First-principles data

At the PBE level, a slab cut parallel to the (110) plane of nickel monoaluminide (approx. thickness 10 Å, Sn instead of the outermost Al) shows an E<sub>vac</sub> − E<sub>F</sub> of 4.14 eV.

According to LDA, a P substitutional on C (site 2 of 6) in TiSiC<sub>2</sub> in P3m1 (1-in-24 replacement) (remark: doubtful: it includes the strain energy of another functional's geometry) has an energy of substitution of 1.20 eV.